First-principles data

[DFT (PBEsol)] W3GeSi5 (#8), (010) face, 4.6 Å thick film: electronic DOS in a window of about ±0.2 eV centered on the Fermi energy = 0.473 states/eV per atom
[DFT-LDA] Ag: electronic DOS in a window of about ±0.2 eV centered on the Fermi energy = 0.276 states/eV per atom, mean carrier speed at the Fermi energy = 13.83 10⁵ m/s
[DFT (PBE)] Ni2PdCo (#12), (010) face, 7.8 Å thick film: electronic DOS in a window of about ±0.2 eV centered on the Fermi energy = 1.367 states/eV per atom, spin polarization ratio near the Fermi energy = -82.15 %, largest single-site spin moment (m_max) = 2.040 Bohr magnetons
[DFT-LDA] Co2WHfSi2 (#26), (010) face, 21.2 Å thick film: electronic DOS in a window of about ±0.2 eV centered on the Fermi energy = 0.613 states/eV per atom
[DFT (PBEsol)] L12 Pt3Ti, (111) face, 6.8 Å thick film: electronic DOS in a window of about ±0.2 eV centered on the Fermi energy = 0.663 states/eV per atom
[PW91] Ga2PtFe (#123), (110) face, 4.2 Å thick film (remark: doubtful): electronic DOS in a window of about ±0.2 eV centered on the Fermi energy = 1.505 states/eV per atom
[DFT (PBE)] MoSiO4 (#65), (100) face, 6.3 Å thick film (remark: doubtful): electronic DOS in a window of about ±0.2 eV centered on the Fermi energy = 0.164 states/eV per atom
[revPBE] SnCu3 (#59), (100) face, 4.3 Å thick film: electronic DOS in a window of about ±0.2 eV centered on the Fermi energy = 0.539 states/eV per atom